r²SCAN+rVV10 run on Rb2PtSe2 in Immm, for T = 300 K finished: κL along a in a single 100 nm grain = 3.8 W m-1 K-1, lattice thermal conductivity along the b axis within a single 100 nm grain = 0.97 W m-1 K-1, κL along c in a single 100 nm grain = 1.1 W m-1 K-1